DFT results

Crystal, Space group, Functional, Remark, Energy of formation [eV per atom]
CaLaPdZn2, "Imm2, #44", r2SCAN meta-GGA, -, -0.50
Nb3Mo3Al2C4, "P3m1, #156", PET-MAD-S 1.6 (machine-learned potential), -, -0.33
Zr2PdIrCu2In2, "P-4m2, #115", HSE06 hybrid DFT, -, -0.59
Sc2ZrIn, "Pmm2, #25", HSE06 hybrid DFT, doubtful: it includes the strain energy of another functional's geometry, -0.26
YTiPtPd, "F-43m, #216", MACE-MPA-0 (machine-learned potential), -, -0.74
Cs2RbGaF6, "R-3, #148", SCAN+rVV10, doubtful, -3.11
CsKPb2O3, "C2, #5", HSE06 hybrid DFT, -, -1.20
AgCu8, "I4/mmm, #139", MACE-MPA-0 (machine-learned potential), -, 0.04
Cd3Zn2STe4, "Cm, #8", optB88-vdW, -, -0.51
BiAg2GaS4, I-4, r²SCAN+D3(BJ)-ATM, -, -0.45
In4NAs2Bi, "I-4, #82", SevenNet-l3i5 (machine-learned potential), -, 0.06
CaPdCuGe2, "I-4m2, #119", LAK, -, -0.45
ZnIn2SiN4, "I-42m, #121", MACE-MPA-0+D3(BJ) (machine-learned potential), -, -0.45
MgYSn2, "P4/mmm, #123", rMS-RPBEl, -, -0.56
Sn3SeS, "Cmcm, #63", PET-OMat-S (machine-learned potential), -, -0.19
yttrium niobate, "Cmmm, #65", HSE06 hybrid DFT, -, -3.21